lutetium oxycarbonate (Lu2O2(CO3)) (No. 63) was studied in DFT (r2SCAN), where its ΔEf equals -3.00 eV atom⁻¹.

The (101) surface of Tl2In2SeS3 (Fmm2) was studied in r²SCAN+rVV10, where its specific surface energy equals 0.35 J/m^2.

Within DFT (r2SCAN), Mn5Ir4B24 (manganese iridium boride) (No. 10) is found to have a modulus of rigidity (G) of 179 GPa and an elastic modulus (E) of 442 GPa.

Within r²SCAN+rVV10, NaInGeSe4 (No. 1) is found to have a D_calc of 4.32 g/cm³, an energy above the lowest-energy combination of other phases of 20 meV per atom and an atomization energy per atom of 3.35 eV atom⁻¹.

Within GW (G₀W₀@r²SCAN), Cs2GaTaSe4S (No. 5) (start: r²SCAN) is found to have a calculated energy band gap of 1.41 eV.

Zn3Ga4Al3Ge3N13 (No. 173) was studied in DFT (r2SCAN), where its elastic modulus (E) equals 278 GPa.

Within r²SCAN+rVV10, Cd2SnSe4 (cadmium tin selenide) (No. 82) is found to have a net magnetization of 0.00 Bohr magnetons per atom.

Within DFT (r2SCAN), the (101) surface plane of Al15Ti8IrO40 (aluminum titanium iridium oxide) (No. 1) (remark: may be polar) is found to have a specific surface energy of 1.40 J/m^2.

Within DFT (r2SCAN), the (0001) surface plane of TmAl2Ge2 (thulium aluminum germanide) (No. 194) is found to have a meta-GGA (r2SCAN) adsorption energy for *H of -0.12 eV, a meta-GGA (r2SCAN) adsorption energy for *N of 0.44 eV and a difference in adsorption energies (H minus N) at the r²SCAN level of -0.55 eV.

Within DFT (r2SCAN), Hf3TaNi4InSn3 (P-42m) is found to have a B0 of 143 GPa.

GaThO (Cmcm) was studied in DFT (PBEsol), where its ΔEf equals -2.15 eV atom⁻¹.

Within DFT (r2SCAN), the (110) surface plane of Rh-Pd-Zn-In compound Rh2Pd6ZnIn7 (No. 227) is found to have an adsorption energy of intact H2 (r²SCAN) of -0.45 eV.

The (10-12) surface plane of Zr4SnC3 (zirconium tin carbide) (No. 194) was studied in DFT (r2SCAN), where its specific surface energy equals 2.09 J/m^2.

NH4KC2O4·H2O (No. 2) was studied in r²SCAN+rVV10, where its ΔEf equals -1.10 eV atom⁻¹.

Within DFT (r2SCAN), Rb2CaCdF6 (rubidium calcium cadmium fluoride) (No. 127) is found to have a mean atomic volume of 17.3 Å³ per atom.

Within hybrid DFT (HSE06), Mg6Zn14UTe3O32 (C2) is found to have a calculated band gap in the presence of spin-orbit coupling of 3.49 eV, a D_calc of 5.75 g/cm³ and an energy above the lowest-energy combination of other phases of 33 meV per atom.